Calculated properties

Crystal	Symmetry	Functional	Formation energy [eV per atom]
Pt2 Rh6 Ta1	C2/m	r²SCAN	-0.31
Cr1 Pt4 Rh1	Fddd	r²SCAN	-0.21
Ag3 Te2	Ibam	r²SCAN	-0.06
RbBa3TaO6	R-3c	r²SCAN	-2.89
P1 Ru1 Y1	P$\bar{6}$2m	r²SCAN	-1.18
Ca1 Cu2 Mg1 P2	P$\bar{3}$m1	r²SCAN	-0.75
Ge1 Rh1 Y2	P2$_1$/m	r²SCAN	-0.92
Co1 Ga2 Ta6	P$\bar{6}$2m	r²SCAN	-0.25